First-principles data

Crystal & Space group & System & Theory & Remark & ¹³C Fermi contact term a [MHz] & b(¹³C) (where A∥ = a + 2b) [MHz] \\
\hline
3C-SiC & F-43m & Mn on Si's site, 3C polytype, charge 0, spin 3/2, about Cs symmetry, nucleus: C with 3 Si at 1.85 to 1.89 Å and 1 Mn at 1.97 Å, 1.97 Å from the atom with the most spin & r2SCAN on HSE06 geometries & in a test radical the isotropic part was over 25% off the all-electron value & -12.3 & -2.12 \\